First-principles data

At the AM05 level, Rb12IClBr10 (C2/m, no. 12) (pressure: 3 GPa) (remark: doubtful) shows a hole mass (harmonic mean over directions) of 1.103 m_e.
At the rev-vdW-DF2 level, Sn4S2SeTe (Pm, no. 6) (ε_biax = -1% in the (001) plane) (remark: doubtful: the gap is so narrow that the bands may be inverted) shows a hole mass (harmonic mean over directions) of 0.211 m_e.
According to r2SCAN meta-GGA, TaVO5 (Cmcm) (remark: doubtful) has a hole mass (harmonic mean over directions) of 2.437 m_e.
According to PW91, SiO2 (Pna21) (-3% uniaxial strain along [001]) (remark: doubtful) has a hole mass (harmonic mean over directions) of 2.117 m_e.
According to DFT (PBEsol), Sr3HfTiO7 (I4mm) has a hole mass (harmonic mean over directions) of 1.380 m_e.
According to DFT (PBEsol), CdZnSi2S6 (R3, no. 146) (+2.25% shear deformation between [11-20] and [1-100]) has a hole mass (harmonic mean over directions) of 0.603 m_e, an energy relative to the unstrained cell of 1.366 meV/atom and a shear stress of 1.060 GPa.
Measurements on Pb0.50Sn0.50Te (alloy) find a hole mass of 0.385 m_e (4.5e+20 carriers per cm³, 77 K, electric susceptibility mass, p-type, infrared reflectivity). According to DFT (PBEsol), PbSnTe2 (R-3m) (remark: doubtful: the gap is so narrow that the bands may be inverted) has a hole mass (harmonic mean over directions) of 0.057 m_e.
According to DFT-LDA, GeBiInS4 (R3m, no. 160) (remark: doubtful: the gap is so narrow that the bands may be inverted) has a hole mass (harmonic mean over directions) of 0.289 m_e.
At the DFT (PBE) level, Mg4HfN4 (P-43m, no. 215) shows a hole mass (harmonic mean over directions) of 1.237 m_e, a shear modulus (Hill average) of 74.64 GPa, a Young's modulus (Hill average) of 188.1 GPa, an elastic constant C11 of 236.2 GPa and an elastic constant C12 of 77.80 GPa.
At the PBE+D3 level, CuAu-ordered GaP0.5As0.5 (P-4m2, no. 115) (ε_biax = -0.8% in the (001) plane) shows a hole mass (harmonic mean over directions) of 0.129 m_e, an energy relative to the unstrained cell of 1.073 meV/atom and a mean in-plane stress, positive in tension of -0.995 GPa.
According to DFT (PBE), MgSnTa2O8 (Amm2, no. 38) (ε_biax = +0.5% in the (010) plane) has a hole mass (harmonic mean over directions) of 1.519 m_e, an energy relative to the unstrained cell of 0.267 meV/atom and a mean in-plane stress, positive in tension of 0.755 GPa.
At the r2SCAN meta-GGA level, Ge3Hf3N8 (P-6) (-3% biaxial strain in the (0001) plane, other dimensions held) shows a hole mass (harmonic mean over directions) of 1.415 m_e, an energy relative to the unstrained cell of 25.85 meV/atom and a mean in-plane stress, positive in tension of -8.355 GPa.